DFT results

NaCl-type SnAs | r²SCAN | V/N 24 Å^3/atom